DFT results

DFT (LDA) gives a CuInP2S6-type monolayer of CuInP2S6 in its polar form (the polar form is taken with its dipole pointing up, in an applied vertical field D/ε0, positive upward, atoms held fixed) (remark: not checked against measurements) an out-of-plane electronic polarizability per area over ε0 (slope of the potential step against the field) of 5.17 Å.

DFT (LDA) gives a 60°-aligned WSe2 (bottom)/MoSe2 (top) heterobilayer with stacking order AbA-CbC (stacking labeled bottom to top, anions in uppercase, strained to a common lattice constant, applied out-of-plane field D/ε0, positive upward, fixed atomic positions) (remark: not checked against measurements) an out-of-plane electronic polarizability per area over ε0 (slope of the potential step against the field) of 11.27 Å.

HSE06 on r2SCAN+rVV10 geometries gives a 3-layer stack of H-MoTe2 in AbA BcB AbA stacking (stacking order: bottom → top, anions: uppercase, applied field: D/ε0 out of plane, positive direction: up, geometry: fixed) (remark: not checked against measurements) an out-of-plane electronic polarizability per area over ε0 (slope of the potential step against the field) of 18.74 Å.

HSE06 on r2SCAN+rVV10 geometries predicts that a 3-layer stack of WSe2 in AbA BcB AbA stacking (sites lettered from the bottom, anions in capitals, in an applied vertical field D/ε0, positive upward, atoms held fixed) (remark: not checked against measurements) has an out-of-plane electronic polarizability per area over ε0 (slope of the potential step against the field) of 16.50 Å.

rev-vdW-DF2 gives a 3-layer stack of InSe in AbbA BccB AbbA stacking (sites lettered from the bottom, anions in capitals, in an applied vertical field D/ε0, positive upward, atoms held fixed) (remark: not checked against measurements) an out-of-plane electronic polarizability per area over ε0 (slope of the potential step against the field) of 22.41 Å.

DFT (LDA) predicts that an antiparallel bilayer of WS2 on MoS2 in AbA CbC stacking (sites lettered from the bottom, anions in capitals, strained to a common lattice, in an applied vertical field D/ε0, positive upward, atoms held fixed) (remark: not checked against measurements) has an out-of-plane electronic polarizability per area over ε0 (slope of the potential step against the field) of 10.36 Å.

r2SCAN+rVV10 gives the AbC/AcB structure of antiparallel (AP) bilayer SnS2 (stacking order: bottom → top, anions: uppercase, applied field: D/ε0 out of plane, positive direction: up, geometry: fixed) (remark: not checked against measurements) an out-of-plane electronic polarizability per area over ε0 (slope of the potential step against the field) of 9.52 Å.

HSE06 on r2SCAN+rVV10 geometries predicts that a 3-layer MoSe2 nanosheet with AbA CaC AbA interlayer registry (stacking order: bottom → top, anions: uppercase, applied field: D/ε0 out of plane, positive direction: up, geometry: fixed) (remark: not checked against measurements) has an out-of-plane electronic polarizability per area over ε0 (slope of the potential step against the field) of 16.59 Å.

rev-vdW-DF2 gives the AbC/AcB structure of antiparallel (AP) bilayer ZrSe2 (stacking order: bottom → top, anions: uppercase, applied field: D/ε0 out of plane, positive direction: up, geometry: fixed) (remark: not checked against measurements) an out-of-plane electronic polarizability per area over ε0 (slope of the potential step against the field) of 10.66 Å.